[r2SCAN meta-GGA] V13Al3 (space group Amm2): partial DOS of V 3d states at E_F per eV and V atom = 1.01, partial DOS of Al 3p states at E_F per eV and Al atom = 0.22
[r2SCAN meta-GGA] Ag4Te3S8 (space group R-3m): partial DOS of Ag 4d states at E_F per eV and Ag atom = 0.12, partial DOS of Te 5s states at E_F per eV and Te atom = 0.001, partial DOS of Te 5p states at E_F per eV and Te atom = 0.081, partial DOS of S 3p states at E_F per eV and S atom = 0.15
[r2SCAN meta-GGA] Ti2V2Rh (space group I4/mmm): partial DOS of Ti 3d states at E_F per eV and Ti atom = 0.67, partial DOS of V 3d states at E_F per eV and V atom = 1.05, partial DOS of Rh 4d states at E_F per eV and Rh atom = 0.26
[r2SCAN meta-GGA] La2Ir3Ge (space group R-3m): partial DOS of La 5d states at E_F per eV and La atom = 0.54, partial DOS of La 4f states at E_F per eV and La atom = 0.093, partial DOS of Ir 5d states at E_F per eV and Ir atom = 0.42, partial DOS of Ge 4s states at E_F per eV and Ge atom = 0.072, partial DOS of Ge 4p states at E_F per eV and Ge atom = 0.27
[r2SCAN meta-GGA] Mg3Ag2Ga9 (space group Immm): partial DOS of Ag 4d states at E_F per eV and Ag atom = 0.071, partial DOS of Ga 4s states at E_F per eV and Ga atom = 0.10, partial DOS of Ga 4p states at E_F per eV and Ga atom = 0.23
[r2SCAN meta-GGA] Ti2ZnC (space group R-3m): partial DOS of Ti 3d states at E_F per eV and Ti atom = 0.75, partial DOS of Zn 3d states at E_F per eV and Zn atom = 0.008, partial DOS of C 2p states at E_F per eV and C atom = 0.10
[r2SCAN meta-GGA] NaEuAg2In4 (space group Amm2): partial DOS of Eu 5d states at E_F per eV and Eu atom = 0.47, partial DOS of Eu 4f states at E_F per eV and Eu atom = 0.53, partial DOS of Ag 4d states at E_F per eV and Ag atom = 0.041, partial DOS of In 5s states at E_F per eV and In atom = 0.074, partial DOS of In 5p states at E_F per eV and In atom = 0.42
[r2SCAN+rVV10] K2CaInSb2 (space group Ibam): partial DOS of Ca 3d states at E_F per eV and Ca atom = 0.13, partial DOS of In 5s states at E_F per eV and In atom = 0.37, partial DOS of In 5p states at E_F per eV and In atom = 0.067, partial DOS of Sb 5s states at E_F per eV and Sb atom = 0.020, partial DOS of Sb 5p states at E_F per eV and Sb atom = 0.25
[r2SCAN+rVV10] HfZrBiSb (space group P-6m2): partial DOS of Hf 5d states at E_F per eV and Hf atom = 0.55, partial DOS of Zr 4d states at E_F per eV and Zr atom = 0.69, partial DOS of Bi 6s states at E_F per eV and Bi atom = 0.004, partial DOS of Bi 6p states at E_F per eV and Bi atom = 0.041, partial DOS of Sb 5s states at E_F per eV and Sb atom = 0.001, partial DOS of Sb 5p states at E_F per eV and Sb atom = 0.029
[r2SCAN meta-GGA] Y3Mg7 (space group C2/m): partial DOS of Y 4d states at E_F per eV and Y atom = 1.46
[r2SCAN meta-GGA] DyMnGe (space group Pnma): partial DOS of Dy 5d states at E_F per eV and Dy atom = 1.17, partial DOS of Mn 3d states at E_F per eV and Mn atom = 0.89, partial DOS of Ge 4s states at E_F per eV and Ge atom = 0.013, partial DOS of Ge 4p states at E_F per eV and Ge atom = 0.17
[r2SCAN meta-GGA] AlTiN2 (space group P4/mmm): partial DOS of Al 3p states at E_F per eV and Al atom = 0.002, partial DOS of Ti 3d states at E_F per eV and Ti atom = 0.84, partial DOS of N 2p states at E_F per eV and N atom = 0.056